Computed values

We ran r2SCAN on Hf<sub>2</sub>Pd<sub>3</sub> in Cmcm and found that its occupation n_5d per Hf atom is 2.8, its mean energy of the filled hafnium 5d states measured from the Fermi level is -2.85 eV, its occupation n_4d per Pd atom is 9.2 and its mean energy of the filled palladium 4d states measured from the Fermi level is -3.75 eV.